First-principles data

LAK on r²SCAN geometries predicts that an H atom (of a hydroxyl; nearest O at 1.007 and 1.57 Å; its O has Zn at 1.99 Å (which has 4 O), Zn at 2.04 Å (6 O), In at 2.15 Å (6 O)) at interstitial H (charge +1; as a hydroxyl; nearest metals Zn at 2.3 Å, Zn at 2.3 Å, Zn at 2.6 Å, Zn at 2.6 Å and In at 2.8 Å) in amorphous form of InGaZnO₄ (remark: such values missed their lab check, which had only other elements; a learned potential made the glass) has an electric quadrupole coupling constant C_Q of the ²H nucleus of 0.173 MHz and a η_Q of 0.03.
r2SCAN gives the Vac_O–Vac_Si pair in HfSiO₄ (hafnium orthosilicate) (space group No. 141) (minimum-energy configuration at every charge state) (remark: the supercell may bias an open shell's anisotropy; not checked against measurements) a linear strain dependence of the formation energy under in-plane biaxial tension on (001), defect charge -3, Fermi level pinned at the valence band edge of -86 meV/%, a strain derivative of the defect formation energy for uniaxial stress along [100] (tensile strain positive), charge state -3, E_F at the VBM, minimum over defect orientations of -41 meV/% and an upper limit over orientations of the formation energy vs. tensile strain slope, uniaxial stress along [100], charge -3, Fermi energy at the valence band edge of -40 meV/%.
rev-vdW-DF2 on r²SCAN+rVV10 geometries predicts that one Zr atom on free-standing monolayer 1H-MoS2 with Nb in place of one Mo (remark: the same calculation in r2SCAN+rVV10 missed its lab check) has a transition-state energy for penetration relative to the free atom of -1.35 eV and a transition-state energy for passing through the sheet, relative to an adatom on the pristine sheet of 2.05 eV.
r²SCAN+rVV10 on rescaled rev-vdW-DF2 geometries gives the O_Nb defect 4.6 Å below the Nb(110) surface (O displaced from the lattice site after relaxation) (remark: the same calculation in rev-vdW-DF2 missed its lab check on pure metals) an O-for-Nb substitutional energy with μ(O) = E(H₂O, gas) − E(H₂, gas) and μ(Nb) = E(solid Nb) per atom of 0.12 eV.
ωB97M-V/C-PCM//B3LYP-D4 gives the aqueous cleavage of the Sn-O bond of Sn(CH3)(OH)2-OSn(OH)2CH3 (a cluster model of a tin-oxo resist) by Cl⁻ (3 added explicit waters, c(etchant) = 1 mol/L, via initial addition of the new group to the metal) (remark: this method missed its lab check; the metal has fewer neighbors than in many solids, so may react far more easily than its film; the metal may hold too few waters; ωB97M-V's barriers on metals are below measured ones; forms with a further bridge, which can be much lower, were left out) a Gibbs energy of activation at 25 °C taken as the largest increase from the reactants or any preceding minimum of 35.7 kJ/mol and a log10 of the Eyring rate constant per bond (s⁻¹) at 25 °C and 1 M etchant of 6.5.
ωB97M-V/SMD//B3LYP-D4 predicts that the aqueous oxidation of the Si-Si bond of SiH-Si across the dimer of a nine-atom cage cut from Si(100) and capped with H (a cluster model of silicon) by H2O2 (explicit solvation by 3 extra waters, 1 molar etchant, oxidation in more than one elementary step) (remark: this method missed its lab check) has a gas-phase electronic energy term in the Gibbs free energy barrier ΔG‡ at 25 °C of 52.3 kJ/mol, a continuum solvation contribution to ΔG‡ at 25 °C of 20.3 kJ/mol, a ZPE contribution to ΔG‡ at 25 °C of -3.8 kJ/mol, a thermal enthalpy contribution to the Gibbs free energy of activation at 25 °C of 1.1 kJ/mol and a −TΔS contribution to ΔG‡ at 25 °C of 50.3 kJ/mol.
r²SCAN+rVV10 predicts that the reaction Si-O + H2O → Si-OH + H-O of one molecule with one Si-O bond in amorphous Zn₂SiO₄ network (at a representative 1.66 Å Si–O bond, with the attacked Si coordinated by 4 O, and the leaving O by 2 Si and 1 Zn at 120° and 121° to that bond) (remark: this method missed its lab check on reaction energies; a learned potential made the glass; other bonds change too; the search is unsure in glasses with a metal; includes a lasting rearrangement of the glass) has a ΔG_r (T = 25 °C, p_i = 1 bar for every gas) of 1.10 eV, a ΔG_r (T = 400 °C, p_i = 1 bar for every gas) of 1.78 eV and a ΔG_r (T = 900 °C, p_i = 1 bar for every gas) of 2.66 eV.
transition-state theory on HSE06-D3(BJ)//r²SCAN+rVV10 predicts that the reaction N-H* + Ru(tmm)(CO)3 → N-Ru(CO)3(tmm·H)* (Ru(tmm)(CO)3 = tricarbonyl(trimethylenemethane)ruthenium) at a full inhibitor layer of dichlorodimethylsilane (bound by SiMe2Cl2 + H* → SiC2H6Cl* + HCl; 2.6 per nm²) on amorphous Si₃N₄ film surface with NH₂ and NH site densities of 4.3 and 4.3 nm⁻², respectively (1.16 nm² surface unit cell, gas-phase pressure of 10 Pa) (remark: not checked against measurements; from a constrained structure, not a true saddle; its edge-sharing tetrahedra may be unusually reactive; one patch of a glass that a learned potential made; the product can fall back, so it assumes a further step that takes 1 s; the slab has a lower form; with estimated vibrations) has a log10(net TOF / s⁻¹) at 150 °C, without competing reactions of -39.0, a log10(net TOF / s⁻¹) at 250 °C, without competing reactions of -34.1 and a log10(net TOF / s⁻¹) at 350 °C, without competing reactions of -30.8.
r²SCAN+rVV10//rev-vdW-DF2 gives cyclo[C(CHCH3)CHCHCHCH] adsorbed on Al/Ni-terminated NiAl(110) precovered with 2.1 I per nm² (simulation cell of 0.94 nm² in the surface plane) (remark: the same calculation in rev-vdW-DF2 missed its lab check on clean surfaces) a binding energy to the surface (negative if bound) of -1.72 eV and an adsorption energy relative to that on the clean surface (positive = destabilized) of -0.11 eV.
RPBE//rev-vdW-DF2 gives BH2OH adsorbed on Mo(321) (remark: the same calculation in rev-vdW-DF2 missed its lab check on binding energies) a harmonic ΔG_ads at 200 °C, 10 Pa of -0.02 eV, a harmonic ΔG_ads at 300 °C, 10 Pa of 0.25 eV and a harmonic ΔG_ads at 400 °C, 10 Pa of 0.51 eV.
r²SCAN+rVV10 gives the reaction Si-N + H2 → Si-H + H-N of one molecule with one Si-N bond in amorphous Si₂N₂O network (single representative site, d(Si–N) = 1.69 Å, attacked Si coordination: 1 O + 3 N, leaving N coordination: 3 Si, ∠Si–N–Si = 90° and 156° to the breaking bond) (remark: a learned potential made the glass; the attacked bond doesn't fully break) a zero-point energy (ZPE) contribution to the transition state energy, referenced to the isolated molecule and the empty glass of 0.13 eV and a zero-point energy correction to the reaction energy (relative to the free gas and the empty glass) of 0.29 eV.
optB88-vdW//rev-vdW-DF2 gives the dissociation of adsorbed Ta(N(CH₃)₂)5 into adsorbed Ta(N(CH₃)₂)4 and N(CH₃)₂ on Al-terminated Al₃Ta(110) (remark: this method puts whole depositions too far uphill) a reaction energy at infinite separation of the adsorbed species of -1.77 eV.
HSE06 at r²SCAN's lattice gives a C_O center in α-aluminum oxide (space group No. 167) (charge state +2, C1 symmetry) an average distance between the defect C atom and 2 neighboring O atoms of 1.539 Å.
ωB97M-V/SMD//B3LYP-D4 with no outer waters predicts that the singly charged C₃H₈NO₂ cation in the aqueous phase (singlet, protonated at amine N and carboxyl O; ligand, in any protonation state: β-alaninate) has a most negative donor atom charge (IAO) of -0.60 e and a highest IAO charge on any H atom of 0.432 e.
PBE0-D3(BJ) predicts that the gas-phase reaction SnCl4(OMe2) → SnCl4 + Me2O has a d(Sn-O) to the leaving ligand in the reactant of 2.486 Å, a summed Wiberg-Mayer bond order to the departing ligand of 0.18, a relaxed bond force constant k_relaxed for the bond that dissociates of 21 N/m, a net Bader charge on the leaving group in the reactant of 0.04 e and a D_e (frozen fragment geometries) of 72 kJ/mol.
r²SCAN+rVV10 gives a vacuum-separated Hf₀.₅Zr₀.₅O₂ (100) slab containing 6 cation planes and constructed from the non-centrosymmetric orthorhombic structure (space group Pca2_1) (polar along c, Hf and Zr ordered in alternate layers, after adsorption of 2 NH₃ on each face of the 26 Å² cell) (remark: not checked against measurements) a percentage change from bulk in the separation of cation layers 1 and 2 (labelled from the positively polarised face) of 2.4 %, a percentage change from bulk in the separation of cation layers 2 and 3 (labelled from the positively polarised face) of 0.8 %, a percentage change from bulk in the separation of cation layers 3 and 4 (labelled from the positively polarised face) of 0.4 %, a percentage change from bulk in the separation of cation layers 4 and 5 (labelled from the positively polarised face) of 0.4 % and a percentage change from bulk in the separation of cation layers 5 and 6 (labelled from the positively polarised face) of 0.6 %.